{"compound": "NbMo3CN3", "space_group": "P3m1", "system": "+2.4% equibiaxial strain in (0001)", "method": "MN12-L", "average DOS within approximately ±0.2 eV of the Fermi level [states/eV per atom]": 0.319}
{"compound": "Nb4W3Mo2 intermetallic", "space_group": "P-3m1", "method": "MS1", "average DOS within approximately ±0.2 eV of the Fermi level [states/eV per atom]": 0.536}